Computed values

We ran r2SCAN on Mg7Pd3 (space group P4/mbm) and found that its formation energy is -0.4 eV/atom.

We ran r2SCAN on hexagonal ordered MnSe0.5S0.5 (space group #187) and found that its largest atomic moment is 4.27 μB, its magnetisation is 0.00 T and its lead of parallel spins over the best other order is -199 meV per magnetic atom.